Formula & System & Method & Remark & VBM depth below vacuum [eV] \\
\hline
cadmium dibromide (CdBr$_{2}$) & freestanding sheet, -1% uniaxial strain in its plane, at right angles to a shortest lattice vector & HSE06 & - & 8.0 \\
Ge$_{2}$SeTe & freestanding sheet, -1.5% biaxial strain in its plane & vdW-DF-cx & doubtful & 4.2 \\
ZnI2 & sheet & r2SCAN & - & 6.4 \\
Mo$_{2}$S$_{2}$SeTe & freestanding sheet & HSEsol & doubtful & 6.1 \\
diarsenic triselenide (As$_{2}$Se$_{3}$) & freestanding sheet, -1.2% biaxial strain in its plane & PBEsol & - & 5.0 \\
GeBiSbTe4 & sheet, +2.4% biaxial strain in its plane & SCAN & doubtful & 5.5 \\
GaB3N2P2 & sheet, +2% uniaxial strain in its plane, at right angles to a shortest lattice vector, other dimensions held & vdW-DF3-opt2 & doubtful & 5.4 \\
BiSb3SeTe5 & sheet, +2% uniaxial strain in its plane, at right angles to a shortest lattice vector & LDA & doubtful & 5.3 \\
Al$_{2}$Si$_{2}$P$_{3}$Br$_{3}$ & freestanding sheet & HSE06 & doubtful & 6.6 \\
WMo$_{2}$S$_{6}$ & freestanding sheet, +1.5% biaxial strain in its plane & r2SCAN & - & 5.9 \\
ScGeBiTe$_{4}$ & freestanding sheet, +0.75% biaxial strain in its plane & WC & doubtful & 5.8 \\
bismuth tellurium chloride (BiTeCl) & freestanding sheet & HSE06 & doubtful & 6.4 \\
iron trichloride (FeCl$_{3}$) & freestanding sheet & HSEsol & not the ground state; doubtful: this k-mesh is coarse for a metal & 8.6 \\
indium(II) sulfide (InS) & freestanding sheet & revTPSS & - & 6.5 \\
WMoO6 & sheet & r2SCAN & doubtful & 9.1 \\
InGa2TeSe2 & sheet, +3% uniaxial strain in its plane, at right angles to a shortest lattice vector, other dimensions held & SCAN & doubtful & 5.5 \\
ordered Sb$_2$S$_{0.5}$Se$_{0.5}$Te$_2$ & two-dimensional crystal, +2% uniaxial strain along the shortest lattice vector, other dimensions fixed & PBEsol & doubtful & 5.0 \\
Sn$_{2}$GeSe$_{6}$ & freestanding sheet, +1% biaxial strain in its plane & r2SCAN & - & 6.3 \\
HfSSe & sheet & r²SCAN+rVV10 & doubtful & 6.9 \\
Sn$_{2}$SSe & freestanding sheet, +1.5% biaxial strain in its plane & PBE0@PBE & - & 4.9 \\
B$_{2}$NSb & freestanding sheet, +0.75% biaxial strain in its plane & PBE0@PBE & - & 5.3 \\
WMoS$_{4}$ & freestanding sheet & PBEsol & - & 5.9 \\
bismuth(III) oxyiodide (BiOI) & freestanding sheet & HSE06@PBE & - & 6.8 \\
chromium(III) oxide chloride (CrOCl) & freestanding sheet, +1% uniaxial strain in its plane, at right angles to a shortest lattice vector, other dimensions held & PBEsol+U & - & 6.9 \\